With MEAM (force field), we obtain for the (110) surface of fcc Ir (space group Fm-3m) (6.8 Å film) a specific surface energy of 3.06 J m⁻².